formula	space group	system	theory	result
S1 Te1	P1, No. 1	-	r²SCAN+rVV10	mean Bader basin volume (Te) 32.1 Å³; mean Bader basin volume (S) 25.1 Å³
As6 Hf2 Sc1 Sr3	C2/m, No. 12	-	r²SCAN+rVV10	reflectance (450 nm) 30 %; reflectance (550 nm) 40 %; reflectance (633 nm) 39 %; reflectance (650 nm) 39 %
B6 Mn1 Y2	Pbam, No. 55	-	DFT (r2SCAN)	mean Bader charge (Y) 1.69 e; mean Bader charge (Mn) 0.63 e; mean Bader charge (B) -0.67 e
Ag4 Al2 Mg3	C2/m, No. 12	-	DFT (r2SCAN)	wavelength (dip in reflectance) 660 nm; reflectance (dip in reflectance) 70 %
Ca3 N5 Y3	P-1, No. 2	-	DFT (r2SCAN)	electron effective mass 0.36 m_e
Ni1 Pt2 Zn1	Pmmm, No. 47	-	DFT (r2SCAN)	mean Bader charge (Ni) 0.45 e; mean Bader charge (Pt) -0.56 e; mean Bader charge (Zn) 0.67 e
C7H4IN	P21/c, No. 14	-	r²SCAN+rVV10	volume 13 Å³/atom
C16H18S2	P-1, No. 2	-	r²SCAN+rVV10	mean Bader basin volume (C) 10.4 Å³; mean Bader basin volume (H) 6.4 Å³; mean Bader basin volume (S) 25.4 Å³
Cu1 F6 Ta1	I4/m, No. 87	-	DFT (r2SCAN)	hole mass (in the ab plane) 5.7 m_e; hole mass (along c) 9.2 m_e
Ba5 In5 Sn1	P-6m2, No. 187	Mössbauer hyperfine parameters of 119Sn	DFT (r2SCAN)	isomer shift against CaSnO3 or SnO2 (Sn) 2.02 mm/s; quadrupole splitting (Sn) 0.01 mm/s
C11H10N2O2	Cc, No. 9	-	r²SCAN+rVV10	electrons per atom (filled shells, N 2p) 3.7; band centre from the valence band top (filled shells, N 2p) -3.86 eV
Cu1 H2 Rb1	Fd-3m, No. 227	-	r²SCAN shifted to the HSE06 gap	onset of direct absorption at 10 per μm 4.34 eV; direct absorption at 589 nm 0.00 per μm; efficiency of an ideal solar cell 0.5 μm thick by direct absorption 0.3 %
C8H13F2N3O3S	P21	-	r²SCAN+rVV10	volume 9 Å³/atom
H-type lanthanum disilicate	-	-	hybrid DFT (HSE06)	calculated least direct gap 6.60 eV; calculated band gap with spin-orbit coupling 6.55 eV
Rh3 Sc1 Y2	P4/mmm, No. 123	-	DFT (r2SCAN)	states at the Fermi level per eV per atom of its element (Y 4d) 0.28; states at the Fermi level per eV per atom of its element (Sc 3d) 0.26; states at the Fermi level per eV per atom of its element (Rh 4d) 0.35
Fe4 Nb2 O9	Cc, No. 9	-	r²SCAN+U	volume 11 Å³/atom
Na2ThNpN4	P2/m	-	DFT (r2SCAN)	sizes of spin moments (with spin-orbit coupling, Np) 1.02 μB
Bi3 Ir1 O7	P-1, No. 2	-	hybrid DFT (HSE06)	electron effective mass 0.46 m_e
Ag2 F6 Ru1	C2/m, No. 12	-	DFT (r2SCAN)	electron mass (at 14° from the normal to the ab plane) 26 m_e; electron mass (along b) 29 m_e
Ag1 Na2 O2 Rb1	Pnnm, No. 58	-	DFT (r2SCAN)	electron effective mass 0.88 m_e
Hf1 Mg3 Zr12	P4/mmm, No. 123	-	DFT (r2SCAN)	states at the Fermi level per eV per atom of its element (Hf 5d) 0.59; states at the Fermi level per eV per atom of its element (Zr 4d) 1.09
Ga4 Ir5 Y2	Fmmm, No. 69	-	DFT (r2SCAN)	formation energy -0.7 eV/atom
RbGa(SeO4)2	C2/m	-	DFT (r2SCAN)	nearest neighbours (Se–O) 1.61 Å; nearest neighbours (Ga–O) 1.94 Å; nearest neighbours (Rb–O) 2.95 Å
Ir1 Mg1 Rh1 Ti1	F-43m, No. 216	-	DFT (r2SCAN)	states at the Fermi level per eV per atom of its element (Ti 3d) 0.066; states at the Fermi level per eV per atom of its element (Rh 4d) 0.076; states at the Fermi level per eV per atom of its element (Ir 5d) 0.062